Li3K2CsSe3O12 (Imm2, orthorhombic) by HSE → average distance from K to its 16 nearest neighbors 3.405 angstrom